Crystal; Space group; System; Functional; Remark; Result
decomposition of AlH(CH3)2* to Al(CH3)2* + H* over Al/Co-terminated CoAl(110) in the presence of coadsorbed CH2CHCH2 (3.3 nm⁻²); -; lateral cell area: 0.91 nm²; rev-vdW-DF2; this method missed its lab check on clean surfaces' barriers; "activation barrier from the adsorbed reactant 0.18 eV; reverse activation barrier from the separately adsorbed products 0.43 eV; energy of the transition state relative to the gas-phase reactant -2.21 eV; energy of the transition state less that on the clean surface, both relative to the gas 0.32 eV"
amorphous In-Ga oxide (In:Ga = 1:1); -; "Ga atom (bonded to 4 O; 3.96 Å from the defect) at interstitial H (charge +1; as a hydroxyl; nearest metals Ga at 2.4 Å, Ga at 2.7 Å, In at 2.8 Å, In at 2.8 Å and In at 2.8 Å)"; LAK on r²SCAN geometries; "such values missed their lab check; a learned potential made the glass"; quadrupole coupling C_Q of ⁷¹Ga -26.0 MHz
beta-Ga2O3; C2/m; K on Ga's site, on the Ga site with 4 O neighbours at a mean 1.84 Å, net spin 4 μB at charge +2 and 3 μB at charge +1, in a metastable form at charge +1; r²SCAN; "the same atoms are lower as another defect; the spin is unsure; one charge would lose its carrier to a band; such values missed their lab check"; "effective phonon energy (charge +2, along the +2/+1 configuration coordinate) 22 meV; relaxation energy (charge +1, from the geometry of charge +2) 0.83 eV; Huang Rhys factor (charge +1, from the geometry of charge +2) 21; effective phonon energy (charge +1, along the +2/+1 configuration coordinate) 30 meV; emission width at 0 K (electron capture at charge +2) 0.44 eV"
a-InGaZnO4 (cooling rate 3 K/ps); -; "O atom (bonded to 2 In and 2 Ga; 3.37 Å from the defect) at an O vacancy holding two H (charge 0; as two H on metals; the missing O was bonded to 2 In and 2 Zn; nearest metals In at 2.0 Å, Zn at 2.0 Å, Zn at 2.2 Å, In at 2.7 Å and Ga at 3.3 Å)"; LAK on r²SCAN geometries; "such values missed their lab check; a learned potential made the glass"; quadrupole coupling C_Q of ¹⁷O -1.85 MHz
elementary step CCCH2CH2CHO* + O* → CCCH2CH2CO* + OH* on Ir(100); -; -; harmonic transition-state theory on RPBE//rev-vdW-DF2; -; "log10 of the forward rate constant in s⁻¹ (200 °C, per site at unit coverages) 9.3; log10 of the forward rate constant in s⁻¹ (300 °C, per site at unit coverages) 10.0; log10 of the forward rate constant in s⁻¹ (400 °C, per site at unit coverages) 10.4; log10 of the backward rate constant in s⁻¹ (300 °C, per site at unit coverages) 3.2"
amorphous indium gallium oxide with an atomic In:Ga ratio of 1:5; -; "O atom (bonded to 2 In and 2 Ga; 3.71 Å from the defect) at interstitial H (charge -1; as H on metal; nearest metals Ga at 1.5 Å, In at 2.2 Å, Ga at 2.7 Å, Ga at 3.1 Å and Ga at 3.2 Å)"; HSE06 on r²SCAN geometries; "such values missed their lab check; a learned potential made the glass; usually not the lowest form at this charge"; quadrupole coupling C_Q of ¹⁷O -1.73 MHz
α-cristobalite SiO2(101) surface with 4.9 single silanol groups per nm²; -; band of the symmetric Ga-C stretch of CH3 bonded to Ga (one mode per cell) at the reacting site after the step Hf-O-H* + GaMe3 → Hf-O-GaMe2* + CH4 (earlier: HfCl4 binds at O-H and loses Cl as HCl, then H2O replaces the grafted group's Cl with OH, releasing HCl (three times)), A_cell = 1.6 nm²; r²SCAN+rVV10; the product may have lower forms; "mean length of the stretching bonds 1.950 Å; Cartesian force constant between the bond's two atoms (along the bond) 12.6 eV/Å²"
anatase TiO2; I41/amd; N on O's site next to N on O's site, charge +2, Ci but nearly C2h symmetry, atom: the other of the defect's two N, with 1 N and 3 Ti as neighbours; r²SCAN; -; "on-site force constant (stiffest axis, with all other atoms held) 63.7 eV/Å²; on-site force constant (middle axis, with all other atoms held) 21.7 eV/Å²; on-site force constant (softest axis, with all other atoms held) 4.64 eV/Å²"
rock-salt TaC; Fm-3m; Cu migration by the vacancy mechanism, path: the lowest for long-range travel, on Ta's site, paired with a vacancy of Ta; PBEsol; "a rival form or path lies close; not checked against measurements"; "migration barrier at a hydrostatic volume change of -1.5% 4.449 eV; migration barrier at a hydrostatic volume change of +1.5% 4.000 eV; migration barrier at -2% biaxial strain in the (001) plane in the most favourable orientation 4.639 eV; migration barrier at -1% strain under uniaxial stress along [100] in the most favourable orientation 4.330 eV; migration barrier at +1% strain under uniaxial stress along [100] in the most favourable orientation 4.130 eV"
single Sb atom adsorbed on clean GaAs(110); -; no reaction with the surface; PBEsol; the same calculation in r2SCAN+rVV10 missed its lab check; binding energy against the free atom (positive if bound) 2.22 eV
one additional O atom incorporated in an amorphous Ti60Ni40 matrix; -; one cell, lowest-energy site, Ti neighbor distances 2.05, 2.07, 2.08, 2.08, 2.20, 2.22 Å, no zero-point correction; RPBE on rescaled r²SCAN geometries; "not checked against measurements; a learned potential made the glass"; solution energy at the most stable site (per atom, from triplet O2 gas) -4.91 eV
monoclinic ZrO2; P21/c; Tc on Zr's site, net spin 1 μB at charge -2 and 2 μB at charge -3; HSE06; "the spin is unsure; one charge is never the lowest (negative U)"; "transition level above valence band (-2/-3) 4.99 eV; transition level below conduction band (-2/-3) 0.30 eV"
Si dangling bond back-bonded to three O atoms near the interface of SiO2 on Si0.75Ge0.25(110) strained to Si; -; 4.3 Å into the amorphous SiO2 from interface 2, total charge 0, reaction: Si-H + HCl → Si-Cl + H2; r²SCAN+rVV10 + transition-state theory with a kT/h prefactor; "one path at one site in one model; not checked against measurements"; "log10 of the zero-point-corrected reverse rate per second (at 125 °C) -19.0; log10 of the zero-point-corrected reverse rate per second (at 400 °C) -5.7"
amorphous Ga-Zn oxide (Ga:Zn = 1:5); -; "Zn atom (bonded to 4 O; 2.95 Å from the defect) at interstitial H (charge +1; as a hydroxyl; nearest metals Zn at 2.5 Å, Zn at 2.5 Å, Zn at 2.6 Å, Zn at 2.8 Å and Zn at 2.9 Å)"; r²SCAN; "not checked against measurements; a learned potential made the glass; includes a lasting rearrangement of the glass; without the cell's charged background, about 0.2 eV higher per unit of positive charge; with the core hole its sign may differ"; "initial-state Zn 1s binding-energy shift (relative to its element's mean in the defect-free film) 0.05 eV; initial-state Zn 1s binding-energy shift (relative to the same atom without the defect) 0.01 eV"
OH on Si-terminated tetragonal WSi2(112) in the presence of preadsorbed oxygen (12.9 × 10¹⁴ atoms/cm²); -; lateral cell area: 1.24 nm²; rev-vdW-DF2; "the surface itself rearranges; the layer rearranges into a higher form than its reference, and a lower one may exist; may include a further rebuilding of the surface"; "shortest bond from adsorbate O to surface Si 1.62 Å; O-H bond length within the adsorbate 0.97 Å"
zinc-blende InP; -; phosphorus–phosphorus complex (PIn–PIn), charge -1, spin 1/2, about C1 symmetry, nucleus: In with 4 P at 2.55 to 2.58 Å, 3.83 Å from the atom with the most spin; HSE06; "this charge is never the stable one; the isotropic part lacks core polarization"; "principal ¹¹⁵In hyperfine value (smallest in size) 174 MHz; principal ¹¹⁵In hyperfine value (middle in size) 177 MHz; principal ¹¹⁵In hyperfine value (largest in size) 193 MHz"
wurtzite GaN with Mg on 25% of the cation sites and Sn on 25% of the cation sites; -; stress-free, one quasi-random Ga24Mg12Sn12N48 cell, uniform polarization reversal through the layered hexagonal structure; r²SCAN; not checked against measurements; "switching barrier 290.4 meV per formula unit; energy of the reversed state relative to the start, with the dopants left in place 6.0 meV per formula unit; spontaneous polarization (half the charge switched along c) 121.0 μC/cm²"
Cl-for-Ir substitution at the Σ5 (310)[001] symmetric tilt grain boundary in IrAl of CsCl type; -; substitutional at the most open Ir site, one solute per 0.85 nm²; r²SCAN; "not checked against measurements; the solute relaxes over 1 Å off that site"; segregation energy from a substitutional site in bulk IrAl (negative if bound) -1.72 eV
TaN; No. 189; tantalum-site silver (AgTa), lowest-energy inequivalent site; PBEsol on r²SCAN geometries; "not checked against measurements; may not be converged with the cell's size"; solution energy (against bulk Ag and bulk Ta) 4.45 eV
reaction Al(CH3)2F* → Al(CH3)2* + F* on Al-terminated D023-ZrAl3(110); -; -; r²SCAN+rVV10//rev-vdW-DF2; the same calculation in rev-vdW-DF2 missed its lab check; "activation barrier from the adsorbed reactant 0.58 eV; energy of the transition state relative to the gas-phase reactant -1.20 eV"
Ru(0001) surface with a monolayer of hydrogen adsorbed at fcc hollow sites; -; intact adsorbed SiMe3(NMe2), adsorbate coverage of 0.99 per nm²; r²SCAN on r²SCAN+rVV10 geometries; -; work function with the adsorbate 4.53 eV
transition state of the gas-phase protolysis SiH(N(CH3)2)3 + CH3OH → SiH(N(CH3)2)2(OCH3) + HN(CH3)2; -; S = 0 pathway; ωB97X-D3(BJ); -; "Si-N distance (breaking bond) 1.87 Å; Si-N Mayer bond order (breaking bond) 0.78; H-O distance (breaking bond) 1.24 Å; H-O Mayer bond order (breaking bond) 0.45; Si-O distance (forming bond) 2.16 Å; Si-O Mayer bond order (forming bond) 0.45"
amorphous Ga-Zn oxide (Ga:Zn = 1:1); -; O atom (neighbours Zn at 1.86 Å (which has 5 O), Ga at 1.88 Å (5 O), Zn at 1.94 Å (5 O)), defect-free, quenched sample 8, 1 eV broadening, energy scale calibrated to ZnO's measured peak; LAK with a full core hole on r²SCAN geometries; "not checked against measurements; a learned potential made the glass"; "peak cross-section of the O K-edge absorption (1st of 2 peaks) 1.06 Mb; peak cross-section of the O K-edge absorption (2nd of 2 peaks) 0.43 Mb"
bare (0001) surface of α-Al2O3; -; ordered monolayer of the carboxylic acid C8H8O2 (R-COOH → RCOO* + H*, R = benzyl, H* on a surface anion), areal density 5.11 nm⁻², 2-molecule supercell; rev-vdW-DF2; "not checked against measurements; includes a rearrangement of the surface"; "reaction energy per molecule (from the uncoated surface and the gas, negative if favourable) -2.60 eV; reaction energy per area (from the uncoated surface and the gas, negative if favourable) -13.3 eV/nm²"